Simulation summary

compound, space group, system, theory, mean outward displacement of first-shell atoms from the defect site [angstrom], largest displacement of a host atom [angstrom]
Al7 Ga1 N4 P4, Cm, "neutral phosphorus vacancy (V_P) (site 4 of 4), 48-atom simulation cell", r²SCAN, -0.251, 0.342
C3 Mo3 Ta1 W2, Cm, "neutral carbon vacancy (V_C) (next to 4 Mo, 1 Ta and 1 W), 27-atom simulation cell", PBEsol, -0.026, 0.051
Ca6 O1 Sn2, P3̄m1, "neutral antisite tin on the calcium sublattice (Sn_Ca), 27-atom simulation cell", r²SCAN, 0.209, 0.420
As2 Ga8 P3 Sb3, P3m1, "neutral gallium vacancy (V_Ga) (next to 4 P), 48-atom simulation cell", r²SCAN, 0.015, 0.138
Ca1 Cu6 Si2, P4/mmm, "neutral antisite silicon on the copper sublattice (Si_Cu) (6-fold site), 36-atom simulation cell", r²SCAN, 0.011, 0.048
Cl1 Cu1 O2 Sr2, R3̄m, "neutral oxygen vacancy (V_O), 24-atom simulation cell", r²SCAN, -0.191, 0.191
Cr4 Hf1 Zr1, F4̄3m, "neutral antisite chromium on the hafnium sublattice (Cr_Hf), 24-atom simulation cell", r²SCAN, -0.014, 0.043
Mg2Cd2SeTe3, R3m, "neutral Te vacancy (site 3 of 3), 32-atom cell", HSE06, -0.134, 1.212
KLi6TaO6, R-3m, "neutral K vacancy, 56-atom cell", r²SCAN, -0.029, 0.091
Pd12Au3Sb, P4/mmm, "neutral Au-on-Pd antisite (site 5 of 5), 32-atom cell", r²SCAN, 0.021, 0.096
Ge6 S1 Se1 Te4, Pm, "neutral germanium vacancy (V_Ge) (next to 2 S, 2 Se and 2 Te), 24-atom simulation cell", r²SCAN, 0.107, 0.297
Ir4 Sn4 Sr3, I4̄2m, "neutral antisite tin on the strontium sublattice (Sn_Sr), 33-atom simulation cell", r²SCAN, -0.029, 0.188